Computed values

With transition-state theory on ωB97M-V//r2SCAN+rVV10, we obtain for the reaction [C4H12NSi]* + Ru(acac)2(CO)2 → [C4H12NSi]Ru(acac)2(CO)* + CO (Ru(acac)2(CO)2 = bis(acetylacetonato)dicarbonylruthenium) at a full inhibitor layer of bis(dimethylamino)dimethylsilane (bound by SiMe2(NMe2)2 + H* → SiC4H12N* + C2H7N; 2.1 per nm²), less one molecule per cell, on a-SiO2 with a surface OH coverage of 4.1 per nm² (1.45 nm² cell, gas at 10 Pa) (remark: not checked against measurements; one patch of a glass that a learned potential made; the reference layer relaxed to a lower form; the slab has a lower form; with estimated vibrations) a log10 of the rate constant of the reaction from the adsorbed state in s⁻¹ (250 °C) of -8.8.
Calculations on the reaction Mo(cht)(CO)3 → Mo(cht)(CO)2* + CO (Mo(cht)(CO)3 = tricarbonyl(cycloheptatriene)molybdenum) at a full inhibitor layer of ethanol (bound by EtOH + OH* → C2H5O* + H2O; 5.4 per nm²), less one molecule per cell, on amorphous Al2O3 with 7.2 OH per nm² (1.11 nm² cell, gas at 10 Pa) with transition-state theory on ωB97M-V//r2SCAN+rVV10 (remark: not checked against measurements; from a constrained structure, not a true saddle; one patch of a glass that a learned potential made; the slab has a lower form; with estimated vibrations) yield a log10 of the rate constant of the reaction from the adsorbed state in s⁻¹ (250 °C) of -16.0.
Calculations on the reaction [CH3O3S]* + HfCp(NMe2)3 → NMe2* + [CH3O3S]Hf(C5H5)(NMe2)2 (HfCp(NMe2)3 = (cyclopentadienyl)tris(dimethylamido)hafnium) at a full inhibitor layer of methanesulfonic acid (bound by MeSO3H + NH2* → CH3SO3* + NH3; 3.4 per nm²), less one molecule per cell, on a-Si3N4 with an areal density of 4.3 per nm² for NH2 and 4.3 per nm² for NH (1.16 nm² cell, gas at 10 Pa) with transition-state theory on HSE06-D3(BJ)//r2SCAN+rVV10 (remark: not checked against measurements; a higher saddle may lie on the way; an unconfirmed saddle; its edge-sharing tetrahedra may be unusually reactive; one patch of a glass that a learned potential made; the slab has a lower form; with estimated vibrations) yield a log10 of the rate constant of the reaction from the adsorbed state in s⁻¹ (250 °C) of -21.1.
With transition-state theory on rev-vdW-DF2//r2SCAN+rVV10, we obtain for the reaction Hf(NMe2)4 → C8H23HfN4* + H* (by C-H scission, on the surface's metal atoms; Hf(NMe2)4 = tetrakis(dimethylamido)hafnium) at a full inhibitor layer of butylphosphonic acid (bound by BuPO3H2 → PC4H10O3* + ½ H2; 5.6 per nm²) on bare TiN(100) surface (1.78 nm² cell, gas at 10 Pa) (remark: not checked against measurements; a surface atom is drawn up, over an unknown barrier; from a constrained structure, not a true saddle; its electronic state is in doubt; with estimated vibrations) a log10 of the rate constant of the reaction from the adsorbed state in s⁻¹ (250 °C) of -85.4.
Calculations on the reaction N-H* + PH2(tBu) → N-PH2* + isobutane (PH2(tBu) = (tert-butyl)phosphine) on amorphous Si2N2O with 1.7 NH2, 3.4 OH and 3.4 NH per nm² (1.18 nm² cell, gas at 10 Pa) with transition-state theory on ωB97M-V//r2SCAN+rVV10 (remark: r2SCAN+rVV10 missed its lab check on sticking probabilities; its edge-sharing tetrahedra may be unusually reactive; one patch of a glass that a learned potential made; the slab has a lower form; with estimated vibrations) yield a log10 of the rate constant of the reaction from the adsorbed state in s⁻¹ (250 °C) of -20.5.
Calculations on the reaction TiCl4 → TiCl3* + Cl* at a full inhibitor layer of butanethiol (bound by BuSH → C4H9S* + ½ H2; 5.7 per nm²), less one molecule per cell, on clean (0001) surface of ruthenium (1.57 nm² cell, gas at 10 Pa) with transition-state theory on optB88-vdW//r2SCAN+rVV10 (remark: not checked against measurements; each molecule is taken to wait as the bound ion; from a constrained structure, not a true saddle; the adsorbed precursor is ionized, so this holds only at about one per cell; the inhibitors move aside, over an unknown barrier; the top may be a constrained point on the way into the layer; with estimated vibrations) yield a log10 of the rate constant of the reaction from the adsorbed state in s⁻¹ (250 °C) of 3.7.
Calculations on the reaction Mo(CO)6 → Mo(CO)5* + CO* at a full inhibitor layer of pyrrole (bound by pyrrole → C4H4N* + ½ H2; 4.6 per nm²) on clean (110) surface of molybdenum (1.54 nm² cell, gas at 10 Pa) with transition-state theory on rev-vdW-DF2//r2SCAN+rVV10 (remark: not checked against measurements; a structure isn't fully relaxed; from a constrained structure, not a true saddle; with estimated vibrations) yield a log10 of the rate constant of the reaction from the adsorbed state in s⁻¹ (250 °C) of -26.6.
With transition-state theory on ωB97M-V//r2SCAN+rVV10, we obtain for the reaction [C2H5O]* + MoO2Cl2 → Cl* + [C2H5O]MoO2Cl at a full inhibitor layer of ethanol (bound by EtOH + OH* → C2H5O* + H2O; 3.4 per nm²), less one molecule per cell, on a-WO3 with 4.1 OH/nm² (W native oxide model) (1.46 nm² cell, gas at 10 Pa) (remark: not checked against measurements; from a constrained structure, not a true saddle; one patch of a glass that a learned potential made; the true top may be higher; with estimated vibrations) a log10 of the rate constant of the reaction from the adsorbed state in s⁻¹ (400 °C) of 5.3.
Calculations on the reaction RuCp2 → Ru(C5H5)* + C5H5* (RuCp2 = bis(cyclopentadienyl)ruthenium) on amorphous HfO2 with 6.7 OH per nm² (1.19 nm² cell, gas at 10 Pa) with transition-state theory on rev-vdW-DF2//r2SCAN+rVV10 (remark: this method missed its lab check on sticking probabilities; a higher saddle may lie on the way; a lower path may exist; crowded by its periodic images; one patch of a glass that a learned potential made; the saddle covers only part of the step; the saddle may be that of another motion; with estimated vibrations) yield a log10 of the rate constant of the reaction from the adsorbed state in s⁻¹ (250 °C) of -14.8.
With transition-state theory on optB88-vdW//r2SCAN+rVV10, we obtain for the reaction Ru(tmm)(CO)3 → Ru(CO)3* + tmm* (Ru(tmm)(CO)3 = tricarbonyl(trimethylenemethane)ruthenium) at a full inhibitor layer of 1-octanethiol (bound by OctSH → C8H17S* + ½ H2; 6.1 per nm²), less one molecule per cell, on clean (111) surface of copper (1.48 nm² cell, gas at 10 Pa) (remark: not checked against measurements; from a constrained structure, not a true saddle; the inhibitors move aside, over an unknown barrier; with estimated vibrations) a log10 of the rate constant of the reaction from the adsorbed state in s⁻¹ (250 °C) of -23.1.
Calculations on the reaction HfCp(NMe2)3 → Hf(C5H5)(NMe2)2* + NMe2* (HfCp(NMe2)3 = (cyclopentadienyl)tris(dimethylamido)hafnium) at a full inhibitor layer of 1-hexyne (bound by BuCCH → C6H9* + ½ H2; 5.4 per nm²) on clean (110) surface of tungsten (1.48 nm² cell, gas at 10 Pa) with transition-state theory on optB88-vdW//r2SCAN+rVV10 (remark: not checked against measurements; from a constrained structure, not a true saddle; with estimated vibrations) yield a log10 of the rate constant of the reaction from the adsorbed state in s⁻¹ (250 °C) of -86.3.
Calculations on the reaction HfCp(OMe)3 → Hf(C5H5)(OMe)2* + OMe* (opening one of the surface's Si-Si bonds; HfCp(OMe)3 = (cyclopentadienyl)trimethoxohafnium) on Si(100) (2×1) reconstructed surface with every dimer atom capped by one H (1.18 nm² cell, gas at 10 Pa) with transition-state theory on HSE06-D3(BJ)//r2SCAN+rVV10 (remark: r2SCAN+rVV10 missed its lab check on sticking probabilities; a lower path may exist; with estimated vibrations) yield a log10 of the rate constant of the reaction from the adsorbed state in s⁻¹ (250 °C) of -9.2.